Computed values

amorphous Sb45Ge19S36
functional: r²SCAN+rVV10
remark: a learned potential made the glass; its conductivities tend to be high
k_min(300 K) in the Cahill-Pohl model: 0.34 W m-1 K-1
Cahill minimum lattice thermal conductivity κ_min at high temperature: 0.34 W m-1 K-1
speed of sound (longitudinal): 2.72 km/s
transverse speed of sound: 1.50 km/s

Si20.9Al8.6Mg7.9O62.6 glass
functional: r²SCAN+rVV10
remark: a learned potential made the glass
k_min(300 K) in the Cahill-Pohl model: 1.2 W m-1 K-1
Cahill minimum lattice thermal conductivity κ_min at high temperature: 1.4 W m-1 K-1
speed of sound (longitudinal): 6.31 km/s
transverse speed of sound: 3.64 km/s

Zn28.8In11Ga5.9O54.2 glass
functional: r²SCAN+rVV10
remark: a learned potential made the glass
k_min(300 K) in the Cahill-Pohl model: 0.92 W m-1 K-1
Cahill minimum lattice thermal conductivity κ_min at high temperature: 1.0 W m-1 K-1
speed of sound (longitudinal): 5.03 km/s
transverse speed of sound: 2.49 km/s

amorphous Sn49In35Ge16 oxide
functional: r²SCAN+rVV10
remark: a learned potential made the glass
k_min(300 K) in the Cahill-Pohl model: 0.97 W m-1 K-1
Cahill minimum lattice thermal conductivity κ_min at high temperature: 1.1 W m-1 K-1
speed of sound (longitudinal): 5.27 km/s
transverse speed of sound: 2.70 km/s

In18.9Sn11Al7.9O62.2 glass
functional: r²SCAN+rVV10
remark: a learned potential made the glass
k_min(300 K) in the Cahill-Pohl model: 0.99 W m-1 K-1
Cahill minimum lattice thermal conductivity κ_min at high temperature: 1.1 W m-1 K-1
speed of sound (longitudinal): 5.39 km/s
transverse speed of sound: 2.73 km/s

Sn26.2Mg10.7O63.1 glass
functional: r²SCAN+rVV10
remark: a learned potential made the glass
k_min(300 K) in the Cahill-Pohl model: 1.0 W m-1 K-1
Cahill minimum lattice thermal conductivity κ_min at high temperature: 1.2 W m-1 K-1
speed of sound (longitudinal): 5.62 km/s
transverse speed of sound: 2.96 km/s

amorphous Ge6Se49Te45
functional: r²SCAN+rVV10
remark: a learned potential made the glass; its conductivities tend to be high
k_min(300 K) in the Cahill-Pohl model: 0.23 W m-1 K-1
Cahill minimum lattice thermal conductivity κ_min at high temperature: 0.24 W m-1 K-1
speed of sound (longitudinal): 2.12 km/s
transverse speed of sound: 1.13 km/s

Al28.6Si9.5O61.9 glass
functional: r²SCAN+rVV10
remark: a learned potential made the glass
k_min(300 K) in the Cahill-Pohl model: 1.4 W m-1 K-1
Cahill minimum lattice thermal conductivity κ_min at high temperature: 1.8 W m-1 K-1
speed of sound (longitudinal): 7.59 km/s
transverse speed of sound: 4.30 km/s

Zn29.3Ga7.5Ge7.5O55.7 glass
functional: r²SCAN+rVV10
remark: a learned potential made the glass
k_min(300 K) in the Cahill-Pohl model: 0.95 W m-1 K-1
Cahill minimum lattice thermal conductivity κ_min at high temperature: 1.1 W m-1 K-1
speed of sound (longitudinal): 5.07 km/s
transverse speed of sound: 2.53 km/s

Si0.74Y0.15Ge0.11Ox glass
functional: r²SCAN+rVV10
remark: a learned potential made the glass
k_min(300 K) in the Cahill-Pohl model: 0.95 W m-1 K-1
Cahill minimum lattice thermal conductivity κ_min at high temperature: 1.1 W m-1 K-1
speed of sound (longitudinal): 5.24 km/s
transverse speed of sound: 3.03 km/s

SiBN:H glass (30 at.% Si, 42 at.% B, 21 at.% N and 7 at.% H, mass density 2.657 g cm⁻³)
functional: r²SCAN+rVV10
remark: a learned potential made the glass
k_min(300 K) in the Cahill-Pohl model: 1.7 W m-1 K-1
Cahill minimum lattice thermal conductivity κ_min at high temperature: 2.6 W m-1 K-1
speed of sound (longitudinal): 10.1 km/s
transverse speed of sound: 5.81 km/s

BC glass (atomic ratio B:C = 38:62, mass density 3.042 g cm⁻³)
functional: r²SCAN+rVV10
remark: a learned potential made the glass; the glass is under strong stress
k_min(300 K) in the Cahill-Pohl model: 1.9 W m-1 K-1
Cahill minimum lattice thermal conductivity κ_min at high temperature: 5.3 W m-1 K-1
speed of sound (longitudinal): 14.8 km/s
transverse speed of sound: 8.71 km/s

Nb10.9Ta2.2Te18.1O68.8 glass
functional: r²SCAN+rVV10
remark: a learned potential made the glass
k_min(300 K) in the Cahill-Pohl model: 0.71 W m-1 K-1
Cahill minimum lattice thermal conductivity κ_min at high temperature: 0.75 W m-1 K-1
speed of sound (longitudinal): 3.79 km/s
transverse speed of sound: 2.18 km/s

amorphous Sn38Ga26In20Zn16 oxide
functional: r²SCAN+rVV10
remark: a learned potential made the glass
k_min(300 K) in the Cahill-Pohl model: 0.98 W m-1 K-1
Cahill minimum lattice thermal conductivity κ_min at high temperature: 1.1 W m-1 K-1
speed of sound (longitudinal): 5.18 km/s
transverse speed of sound: 2.70 km/s

amorphous C50H50 at 1.605 g/cm³
functional: r²SCAN+rVV10
remark: a learned potential made the glass
k_min(300 K) in the Cahill-Pohl model: 1.7 W m-1 K-1
Cahill minimum lattice thermal conductivity κ_min at high temperature: 2.5 W m-1 K-1
speed of sound (longitudinal): 7.86 km/s
transverse speed of sound: 4.06 km/s

amorphous Hf82Zr10La8 oxide
functional: r²SCAN+rVV10
remark: a learned potential made the glass
k_min(300 K) in the Cahill-Pohl model: 0.91 W m-1 K-1
Cahill minimum lattice thermal conductivity κ_min at high temperature: 1.0 W m-1 K-1
speed of sound (longitudinal): 4.82 km/s
transverse speed of sound: 2.48 km/s

Al27.7B9.9Zr2O60.4 glass
functional: r²SCAN+rVV10
remark: a learned potential made the glass
k_min(300 K) in the Cahill-Pohl model: 1.4 W m-1 K-1
Cahill minimum lattice thermal conductivity κ_min at high temperature: 1.8 W m-1 K-1
speed of sound (longitudinal): 7.70 km/s
transverse speed of sound: 4.19 km/s

AsTeSe glass (atomic ratio As:Te:Se = 11:50:39)
functional: r²SCAN+rVV10
remark: a learned potential made the glass; its conductivities tend to be high
k_min(300 K) in the Cahill-Pohl model: 0.24 W m-1 K-1
Cahill minimum lattice thermal conductivity κ_min at high temperature: 0.24 W m-1 K-1
speed of sound (longitudinal): 2.16 km/s
transverse speed of sound: 1.15 km/s

GeSiSe glass (atomic ratio Ge:Si:Se = 26:5:69)
functional: r²SCAN+rVV10
remark: a learned potential made the glass; its conductivities tend to be high
k_min(300 K) in the Cahill-Pohl model: 0.25 W m-1 K-1
Cahill minimum lattice thermal conductivity κ_min at high temperature: 0.26 W m-1 K-1
speed of sound (longitudinal): 2.15 km/s
transverse speed of sound: 1.19 km/s

amorphous C58H37Si5 at 2.459 g/cm³
functional: r²SCAN+rVV10
remark: a learned potential made the glass; the glass is under strong stress
k_min(300 K) in the Cahill-Pohl model: 2.0 W m-1 K-1
Cahill minimum lattice thermal conductivity κ_min at high temperature: 4.4 W m-1 K-1
speed of sound (longitudinal): 12.2 km/s
transverse speed of sound: 6.84 km/s

Si14Hf10.7Ge8.7O66.7 glass
functional: r²SCAN+rVV10
remark: a learned potential made the glass; the cells have voids
k_min(300 K) in the Cahill-Pohl model: 0.79 W m-1 K-1
Cahill minimum lattice thermal conductivity κ_min at high temperature: 0.85 W m-1 K-1
speed of sound (longitudinal): 4.18 km/s
transverse speed of sound: 2.37 km/s

amorphous In74Al13Hf13 oxide
functional: r²SCAN+rVV10
remark: a learned potential made the glass
k_min(300 K) in the Cahill-Pohl model: 0.92 W m-1 K-1
Cahill minimum lattice thermal conductivity κ_min at high temperature: 1.0 W m-1 K-1
speed of sound (longitudinal): 5.06 km/s
transverse speed of sound: 2.56 km/s

Hf17.6Mg15.3Zr6.3O56.6N4.3 glass
functional: r²SCAN+rVV10
remark: a learned potential made the glass
k_min(300 K) in the Cahill-Pohl model: 1.0 W m-1 K-1
Cahill minimum lattice thermal conductivity κ_min at high temperature: 1.2 W m-1 K-1
speed of sound (longitudinal): 5.39 km/s
transverse speed of sound: 2.79 km/s

Sn15.8Al10.8Si5In4.3O64.2 glass
functional: r²SCAN+rVV10
remark: a learned potential made the glass
k_min(300 K) in the Cahill-Pohl model: 1.1 W m-1 K-1
Cahill minimum lattice thermal conductivity κ_min at high temperature: 1.2 W m-1 K-1
speed of sound (longitudinal): 5.74 km/s
transverse speed of sound: 3.00 km/s